Simulation summary

formula; space group; theory; bulk modulus B [GPa]; experiment
K4NaInS4; I222, #23; r2SCAN+rVV10; 23; -
Li3Mg2TaO6; C2/m, #12; DFT-r2SCAN; 116; -
BaGeN2; Cmce; DFT-r2SCAN; 96; -
Na2MgNb4O8; P2/m, #10; DFT-r2SCAN; 169; -
ordered Hf0.75Zr2.25O; R32, #155; DFT-r2SCAN; 145; -
MgCoAlO4; P4_122, #91; DFT-r2SCAN; 207; -
Ti2Si3As; I-4m2, #119; DFT-r2SCAN; 131; -
Ca5Te3; I4/mmm, #139; r2SCAN+rVV10; 31; -
Mg22Ti6O27; P-1, #2; DFT-r2SCAN; 175; -
stannite Ag2CdGeSe4; -; DFT-r2SCAN; 53; -
Zr5Ge3O16; P-4, #81; DFT-PBEsol; 218; -
Sc3SiB4; P-6m2, #187; DFT-r2SCAN; 154; -
CuO; P4_2/m, #84; r2SCAN+U; 179; -
SrTh2GeBiSb; P3m1, #156; r2SCAN+rVV10; 61; -
Sc2PtAs; Cmcm, #63; DFT-r2SCAN; 107; -
scheelite-type AgReO4; -; r2SCAN+rVV10; 56; bulk modulus 31 GPa
Lu3YO6; R3; DFT-r2SCAN; 160; -
Li2Sr2Sn2Te5; P-3m1, #164; r2SCAN+rVV10; 38; -
NiAu6Zn; Fm-3m, #225; DFT-r2SCAN; 155; -
CsGaSb2; P42/mnm; r2SCAN+rVV10; 26; -
CsScSe2; R-3m, #166; r2SCAN+rVV10; 45; -
Sn2Ta2O7; C2/c, #15; DFT-r2SCAN; 41; -
Y2Zn3; Cmcm, #63; DFT-r2SCAN; 69; -
Nb4Pt4In3Ga; Pmm2; r2SCAN+rVV10; 189; -